{"formula": "single Co atom adsorbed at the B step edge (triangular microfacet) of Ti(0001)", "xc": "DFT-PBEsol", "remark": "the same calculation in r2SCAN+rVV10 missed its lab check on barriers", "hopping barrier on the upper terrace [eV]": 0.235, "hopping barrier along the step's foot [eV]": 0.153, "barrier for descending the step by a hop, from its upper edge [eV]": 1.302, "Ehrlich-Schwoebel barrier by a hop (descent saddle less terrace saddle) [eV]": 1.097}
{"formula": "single Ta adatom at a square-microfacet (A-type) step on the Ir(111) surface", "xc": "DFT-PBEsol", "remark": "the same calculation in r2SCAN+rVV10 missed its lab check on barriers", "hopping barrier on the upper terrace [eV]": 0.582, "hopping barrier along the step's foot [eV]": 1.014, "barrier for descending the step by a hop, from its upper edge [eV]": 1.298, "Ehrlich-Schwoebel barrier by a hop (descent saddle less terrace saddle) [eV]": 0.693, "barrier for descending the step by exchange, from its upper edge [eV]": 0.704, "Ehrlich-Schwoebel barrier by exchange (descent saddle less terrace saddle) [eV]": 0.098}
{"formula": "a single Ta adatom at an A step (with a square microfacet) of Os(0001)", "xc": "DFT-PBEsol", "remark": "the same calculation in r2SCAN+rVV10 missed its lab check on barriers", "hopping barrier on the upper terrace [eV]": 0.594, "hopping barrier along the step's foot [eV]": 1.222, "barrier for descending the step by a hop, from its upper edge [eV]": 1.270, "Ehrlich-Schwoebel barrier by a hop (descent saddle less terrace saddle) [eV]": 0.820, "barrier for descending the step by exchange, from its upper edge [eV]": 0.934, "Ehrlich-Schwoebel barrier by exchange (descent saddle less terrace saddle) [eV]": 0.484}
{"formula": "single Pd adatom at a square-microfacet (A-type) step on the Co(0001) surface", "xc": "r²SCAN+rVV10", "remark": "this method missed its lab check on barriers", "hopping barrier on the upper terrace [eV]": 0.163, "hopping barrier along the step's foot [eV]": 0.403, "barrier for descending the step by a hop, from its upper edge [eV]": 0.672, "Ehrlich-Schwoebel barrier by a hop (descent saddle less terrace saddle) [eV]": 0.525, "barrier for descending the step by exchange, from its upper edge [eV]": 0.126, "Ehrlich-Schwoebel barrier by exchange (descent saddle less terrace saddle) [eV]": -0.022}